Calculations on HgTl$_4$Te$_3$ [#45] with r2SCAN+rVV10 yield a calculated E$_g$ of 0.54 eV.
With DFT-r2SCAN, we obtain for Cu$_4$Na$_4$Se$_3$S [#99] a V/N of 18.2 Å3/atom.
With r2SCAN+rVV10, we obtain for IrAgRb$_2$Br$_6$ [#166] a total magnetic moment per atom of 0.00 μB/atom.
Calculations on As$_4$O$_4$Cl$_{12}$ [#2] with r2SCAN+D4 yield a volumetric mass density of 2.80 g cm⁻³.
With a learned potential, on a structure that the potential relaxed and DFT didn't, we obtain for Fe$_5$B [#63] a MLIP-relaxed volume (no DFT relaxation) of 10.43 Å3/atom, an E$_f$ (MLIP energy and geometry, not DFT-relaxed) of -0.074 eV per atom and a ML-potential decomposition energy (negative if stable, structure relaxed by the potential and not by DFT) of 42 meV/atom.
Calculations on PaYO$_4$ [#141] with DFT-HSE06 yield a calculated E$_g$ of 4.53 eV.
With r2SCAN+rVV10, we obtain for CsBrF6 [R-3] a total magnetic moment per atom of 0.00 μB/atom.
Calculations on Rh$_3$CoSr$_2$Si$_4$ [#115] with DFT-r2SCAN yield a formation energy of -0.84 eV per atom.
Calculations on MnBeSiO$_4$ [#7] with r2SCAN+U yield a volumetric mass density of 3.41 g cm⁻³ and an energy relative to competing phases of 12 meV/atom.
With DFT-PBEsol, we obtain for V$_5$TiAs$_2$ [#115] a volumetric mass density of 7.15 g cm⁻³ and a DOS at the Fermi level of 1.15 per eV per atom.
With r2SCAN linear response, mean field, we obtain for ZnFeRbP$_2$ [#66] a T_N^MFA (linear response) of 2107 K.
With DFT-r2SCAN, we obtain for Pt$_3$Ti$_2$Zr$_3$ [#193] a total magnetic moment per atom of 0.00 μB/atom.
Calculations on Ca2PbO4 [Pbam] with r2SCAN+rVV10 yield a formation energy of -2.43 eV per atom.
Calculations on Ag$_2$Sr$_4$C$_6$Se$_5$ [#155] with r2SCAN+rVV10 yield a modulus of rigidity (G) of 31 GPa and a Young's modulus (Y) of 81 GPa.
With r2SCAN with spin-orbit coupling, self-consistent, we obtain for MnThGe [#129] a magnetic anisotropy constant K (r²SCAN, self-consistent) of 2.90 MJ/m³ and a self-consistent r2SCAN magnetic anisotropy energy per magnetic atom of 1.172 meV.
Calculations on tetragonal Ruddlesden-Popper Hf$_2$Sr$_3$O$_7$ with DFT-HSE06 yield a formation energy of -3.32 eV per atom.
Calculations on Ga$_7$Li$_2$ [#160] with DFT-r2SCAN yield a formation energy of -0.23 eV per atom.
Calculations on PtY$_2$Si$_3$ [#69] with DFT-r2SCAN yield a V/N of 19.5 Å3/atom.
Calculations on LuBe2F7 [C2/m] with DFT-r2SCAN yield a volumetric mass density of 2.75 g cm⁻³, an energy relative to competing phases of 76 meV/atom and a cohesive energy (E$_{coh}$) of 5.59 eV per atom.
Calculations on PbIrLiH$_6$ [#216] with DFT-r2SCAN yield a formation energy of -0.19 eV per atom.
With DFT-HSE06, we obtain for InSc$_2$KSe$_4$ [#10] a calculated smallest direct gap of 1.26 eV.
Calculations on lutetium oxysulfide (Lu$_2$O$_2$S) [#164] with DFT-r2SCAN yield a clamped-ion permittivity ε$_∞$ computed with the r2SCAN functional of 4.90.
Calculations on SrBa$_5$ [#194] with DFT-r2SCAN yield a volumetric mass density of 3.31 g cm⁻³ and a cohesive energy (E$_{coh}$) of 1.96 eV per atom.
With r2SCAN+U, we obtain for CdCo4VO8 [Cm] a calculated smallest direct gap of 0.87 eV.